First-principles data

## interstitial-type H defect near the boundary of non-crystalline Al₂O₃ on non-crystalline SiO₂, host a-Al₂O₃, depth from interface 1: 2.6 Å, bonded neighbors: 1 O at q = +1, 2 Al at q = -1
HISS results
remark: one site in one model; a metastable level in HSE06; includes a wider rearrangement of the stack; the H stays a proton, with its electrons on the stack's own atoms; its depth differs with its charge; the same calculation in HSE06 missed its lab check
thermodynamic transition level ε(0/-1) relative to the valence band maximum of amorphous Al₂O₃: 3.03 eV